Task: estimate the HISS result for an O vacancy holding one H in amorphous In-Sn-Zn oxide (In:Sn:Zn = 1:1:1) (Fermi level at the conduction band minimum, against ½O2 and ½H2) (remark: a learned potential made the glass; not checked against measurements; some of its traps are shallow in r2SCAN, and may ionise in a larger cell; at some sites another trap is over 1 eV lower).
Answer: formation energy standard deviation among defect sites, charge -1 0.97 eV

Task: estimate the r²SCAN+rVV10 result for the reaction O-SiH(NMe2)2* + H2O → O-Si(NMe2)2(OH)* + H2 (co-reactant's ligand exchange; following O-H* + SiH(NMe2)3 → O-SiH(NMe2)2* + HNMe2; the grafted Si is bonded to one O of the surface) on OH-terminated α-cristobalite SiO2(101) with 4.9 OH nm⁻² as single silanols (1.63 nm² cell).
Answer: final-state Si–O bond length (new bond) 1.65 Å and final-state H–O bond length (new bond) 0.98 Å

Task: estimate the RPBE//rev-vdW-DF2 result for the surface reaction CH3CH2CH(a) → CH3CH2C(a) + H(a) on the Si termination of HfSi(210) (unit cell axes b < c < a) (remark: not checked against measurements).
Answer: reaction energy for separately adsorbed reactants and products 0.45 eV

Task: estimate the r2SCAN meta-GGA result for La on Hf's site next to interstitial Cu in monoclinic HfO2 [P21/c] (charge 0, atom: Hf with 7 O at 2.02 to 2.26 Å and 1 Cu at 2.50 Å, 2.5 Å from the defect).
Answer: ground-state Bader charge of Hf 2.57 e and defect-induced change in the Bader charge on hafnium -0.09 e